Calculated properties

| Formula | Functional | Remark | ΔE_rxn (species adsorbed separately) [eV] |
|---|---|---|---|
| decomposition of C2H5* into C2H4* and H* over Si/Ti-terminated TiSi2(131) in the C54 phase (lattice constants ordered a < b < c) | RPBE//rev-vdW-DF2 | not checked against measurements | 0.28 |